| Compound | Symmetry | Case | Method | Remark | Result |
|---|---|---|---|---|---|
| H loss from adsorbed (CH3)2NNH2 to give CH3N(CH2)NH2* and H* on Ir(111) after preadsorption of 1.9 C5H5 per nm² | - | 1.61 nm² cell | harmonic transition-state theory on r2SCAN+rVV10//rev-vdW-DF2 | the same calculation in rev-vdW-DF2 missed its lab check on clean surfaces' barriers; the layer has a lower arrangement that the search missed; any barrier to entering the layer is left out; may be too fast, as any rise to the separated fragments isn't counted | decadic logarithm of the reactive sticking coefficient at 300 °C in the absence of blocking by the layer 0.0 |
| α-cristobalite SiO2(101) with 4.9 single silanols per nm² | - | reaction Mg-O-H* + Sn(NMe2)4 → Mg-O-Sn(NMe2)3* + HNMe2 (next cycle's ligand exchange; following O-H* + MgCp2 → O-Mg(C5H5)* + CpH and then O-Mg(C5H5)* + H2O → O-Mg(OH)* + CpH; the grafted Mg is bonded to two O and one OH of the surface), 1.63 nm² cell | r2SCAN+rVV10 | the reference surface relaxed to a lower form; the starting fragment isn't quite the equation's | zero-point energy correction to the activation barrier from the adsorbed state 0.05 eV; zero-point vibrational energy (ZPVE) correction to the transition state energy with respect to the isolated reactants 0.08 eV; ZPE(separated products) − ZPE(separated reactants) -0.01 eV |
| zirconium oxide ZrO$_2$ | Pca2$_1$, orthorhombic | polar orthorhombic, axes b < c < a, shear on the (110) plane along [001], other stress components relaxed | r2SCAN | this method missed its lab check; the functionals may not fail in the same way | ideal-strength-to-shear-modulus ratio 0.066 |
| the reaction cyclo[CH(O)CHCHCHCH]* → CHCHCHCHCHO* on Pt(111) | - | - | rev-vdW-DF2 | this method missed its lab check | E$_a$ from the adsorbed reactant 0.86 eV |